Computed values

hybrid DFT (HSE06) run on Cs3Ag2Cl2Br3 (I4/mmm), -1% uniaxial strain along [110] finished: calculated band gap = 3.59 eV
GW (G0W0@r2SCAN) run on K₄H₂ClBr (P2/m, No. 10), at 2 GPa finished: calculated band gap = 6.76 eV
DFT-PBEsol run on Zn₃Sn₃SbP₅ (Cm, No. 8) (remark: doubtful: it relaxed to a cell whose proportions differ from the given one's by over 8%) finished: calculated band gap = 0.00 eV
DFT (r2SCAN) run on HfGeO4 (I41/a) finished: calculated band gap = 5.00 eV
hybrid DFT (HSE06) run on AgCd₂BO₄ (I4̄2m, No. 121), on the lattice of AgZn2BO4 finished: calculated band gap = 1.75 eV
DFT (LDA) run on Cd₂ZnS₂Te (Imm2, No. 44) finished: calculated band gap = 0.30 eV
hybrid DFT (HSE06) run on CuSnAsSe (R3m), on the lattice of CuGeAsSe (remark: doubtful) finished: calculated band gap = 0.45 eV
hybrid DFT (HSE06) run on In₄AlPAs₄ (Imm2, No. 44), at 4.5 GPa finished: calculated band gap = 1.33 eV
HISS run on ZrMo₅ (Cmmm, No. 65) finished: calculated band gap = 0.00 eV
TASK run on Lu₂C₃N₆ (R32, No. 155), +0.75% biaxial strain in the (10-10) plane finished: calculated band gap = 5.07 eV
r2SCAN+SOC run on Co₄Zn (I4/m, No. 87) finished: calculated band gap = 0.00 eV
HSE06+D3(BJ) run on Hf₂TiSe₆ (P3̄m1, No. 164) finished: calculated band gap = 0.37 eV
hybrid DFT (HSE06) run on Ca₃Ag (P6̄m2, No. 187) finished: calculated band gap = 0.00 eV
hybrid DFT (HSE06) run on AsNO (Cc) finished: calculated band gap = 4.28 eV
hybrid DFT (HSE06) run on FrPtClF5 (Cm) (remark: doubtful: it relaxed to a cell whose proportions differ from the given one's by over 8%) finished: calculated band gap = 0.00 eV
optB88-vdW run on CaPtGeSi₂ (Fmm2, No. 42) finished: calculated band gap = 0.00 eV